Calculated properties

one Hf atom on free-standing graphene with a six-atom hole (one ring) whose 6 rim atoms each carry one H
functional: HSE06+rVV10 on r²SCAN+rVV10 geometries
remark: not checked against measurements; a trap on the path costs more to leave
through-sheet diffusion barrier from where the atom lands: 0.95 eV